Within rigid-ion Morse (force field), TiGe$_{2}$O$_{6}$ (#21) (remark: doubtful: the cell and its end members may not have kept one structure) is found to have an energy of mixing ΔE$_{mix}$ (reference states: TiO$_{2}$ and GeO$_{2}$, both in space group P6222) of 0.886 meV atom⁻¹.
Within LDA, Ti2GeO6 (C222) (remark: doubtful: the cell and its end members may not have kept one structure) is found to have an energy of mixing ΔE$_{mix}$ (reference states: TiO$_{2}$ and GeO$_{2}$, both in space group P6222) of -17.42 meV atom⁻¹.